{"formula": "amorphous WO3 with 4.1 OH per nm² (a model of tungsten's native oxide), carrying the product of Mo(C6H6)2 → Mo(C6H6)* + C6H6", "case": "H2 adsorbed, 1.46 nm² cell", "xc": "r2SCAN+rVV10", "remark": "one patch of a glass that a learned potential made; the precursor's own reaction is doubtful", "d_min(H_molecule–O_surface) [angstrom]": 2.49, "net molecular charge in the adsorbed state (Bader partitioning) [e]": 0.00}
{"formula": "amorphous Al2O3 with adsorbed O-Mo(PhEt)(PhEt·H)* (OH density 7.2 per nm²) from the addition of bis(ethylbenzene)molybdenum to O-H* with no gas-phase byproduct", "case": "H2 adsorbed, 2.22 nm² cell", "xc": "r2SCAN+rVV10", "remark": "one patch of a glass that a learned potential made; the slab has a lower form", "d_min(H_molecule–O_surface) [angstrom]": 2.83, "net molecular charge in the adsorbed state (Bader partitioning) [e]": 0.00}
{"formula": "Mo native oxide, modeled as a-MoO3 with 4.1 OH/nm²", "case": "tricarbonyl(trimethylenemethane)ruthenium adsorbed on a full inhibitor layer of aniline (bound by aniline + OH* → C6H6N* + H2O; 2.7 per nm²), 1.46 nm² cell", "xc": "r2SCAN+rVV10", "remark": "one patch of a glass that a learned potential made", "d_min(H_molecule–O_surface) [angstrom]": 2.30, "height of the precursor Ru atom above the topmost heavy atom of the undisturbed layer [angstrom]": -1.2, "net molecular charge in the adsorbed state (Bader partitioning) [e]": 0.01}
{"formula": "Cu2O(100) with 5.6 bridging OH per nm² (a model of copper's native oxide), carrying the product of O-H* + Ru(EtCp)(dmpd) → O-Ru(EtCp)* + Hdmpd", "case": "H2 adsorbed, 1.43 nm² cell", "xc": "r2SCAN+rVV10", "remark": "the precursor's own reaction is doubtful", "d_min(H_molecule–O_surface) [angstrom]": 2.53, "net molecular charge in the adsorbed state (Bader partitioning) [e]": -0.01}
{"formula": "amorphous SiO2 surface bearing 4.1 OH groups per nm²", "case": "tris(methylcyclopentadienyl)yttrium adsorbed on a full inhibitor layer of (dimethylamino)trimethylsilane (bound by SiMe3(NMe2) + H* → SiC3H9* + C2H7N; 2.8 per nm²), less one molecule per cell,, 1.45 nm² cell", "xc": "r2SCAN+rVV10", "remark": "one patch of a glass that a learned potential made; the slab has a lower form", "d_min(H_molecule–O_surface) [angstrom]": 2.40, "height of the precursor Y atom above the topmost heavy atom of the undisturbed layer [angstrom]": 1.6, "net molecular charge in the adsorbed state (Bader partitioning) [e]": 0.02}
{"formula": "amorphous HfO2 slab with a coverage of 6.7 OH nm⁻², holding the O-Ru(PhEt)(Et-chd·H)* complex from addition of Ru(PhEt)(Et-chd) to O-H*", "case": "H2 adsorbed, 1.19 nm² cell", "xc": "r2SCAN+rVV10", "remark": "one patch of a glass that a learned potential made; the precursor's own reaction is doubtful", "d_min(H_molecule–O_surface) [angstrom]": 2.50, "net molecular charge in the adsorbed state (Bader partitioning) [e]": -0.01}